Compound; Space group; Case; Theory; Remark; Result
C22H14N2; P21/c; 2 GPa; LDA; -; hole mass (harmonic mean over directions) 1.958 m_e
ZnGaAlS4; I-4; 1 GPa; GLLB-SC; -; hole mass (harmonic mean over directions) 0.571 m_e
C7H8N4Te; P21; -; rMGGAC; -; hole mass (harmonic mean over directions) 4.581 m_e
HfAl2F8; C2/m; -; MGGAC; -; hole mass (harmonic mean over directions) 2.300 m_e
LiNbIrAl; F-43m; -; MVS; -; hole mass (harmonic mean over directions) 0.252 m_e
bismuthinite (Bi2S3); Pnma; +3% biaxial strain in the (100) plane; r2SCAN+rVV10; -; hole mass (harmonic mean over directions) 2.132 m_e
MgZnSn2P4O16; C2/m; +3% biaxial strain in (001), no Poisson relaxation; r²SCAN; -; "hole mass (harmonic mean over directions) 2.330 m_e; energy relative to the unstrained cell 18.03 meV/atom; mean in-plane stress, positive in tension 8.432 GPa"
Au2HgSiSeTe3; P1; -; GGA-PBEsol; doubtful: the gap is so narrow that the bands may be inverted; hole mass (harmonic mean over directions) 0.398 m_e